formula	symmetry	functional	remark	energy of mixing from LaCuO2 and YCuO2 in the R-3m structure [meV/atom]
La<sub>2</sub>YCu<sub>3</sub>O<sub>6</sub>	No. 12	N12	doubtful: it includes the strain energy of another functional's geometry	8.677